First-principles data

When the reaction OH* + OctSH → C8H17S* + H2O (OctSH = 1-octanethiol) on amorphous HfO2 with 6.7×10¹⁴ OH/cm² (2.39 nm² cell, gas at 10 Pa) is calculated with transition-state theory on rev-vdW-DF2//r²SCAN+rVV10 (remark: not checked against measurements; one patch of a glass that a learned potential made), the Ea,des of the gaseous product at 250 °C (Arrhenius) is 0.75 eV and the log10 of the rate coefficient for desorption of the gaseous product in s⁻¹ at 250 °C is 9.5.

When the reaction [C7H5O2]* + Ru(tmm)(CO)3 → [C7H5O2]Ru(tmm)(CO)2* + CO (Ru(tmm)(CO)3 = tricarbonyl(trimethylenemethane)ruthenium) at a full inhibitor layer of benzoic acid (bound by PhCOOH + OH* → C7H5O2* + H2O; 3.4 per nm²), less one molecule per cell, on amorphous SiO2 with 4.1×10¹⁴ OH/cm² (1.45 nm² cell, gas at 10 Pa) is calculated with transition-state theory on r²SCAN+rVV10 (remark: not checked against measurements; one patch of a glass that a learned potential made; the slab has a lower form; with estimated vibrations), the Ea,des of the gaseous product at 250 °C (Arrhenius) is 0.09 eV, the log10 of the frequency factor for desorption of the gaseous product in s⁻¹ at 250 °C is 13.0 and the log10 of the rate coefficient for desorption of the gaseous product in s⁻¹ at 250 °C is 12.1.

We ran transition-state theory on HSE06-D3(BJ)//r²SCAN+rVV10 on the reaction N-H* + Ru(acac)2(CO)2 → N-Ru(acac)(CO)2* + Hacac (Ru(acac)2(CO)2 = bis(acetylacetonato)dicarbonylruthenium) on NH2/NH-terminated amorphous Si3N4 (4.3 NH2/nm², 4.3 NH/nm²) (2.33 nm² cell, gas at 10 Pa) (remark: not checked against measurements; its edge-sharing tetrahedra may be unusually reactive; one patch of a glass that a learned potential made; the slab has a lower form) and found that its Ea,des of the gaseous product at 250 °C (Arrhenius) is 0.92 eV and its log10 of the rate coefficient for desorption of the gaseous product in s⁻¹ at 250 °C is 10.9.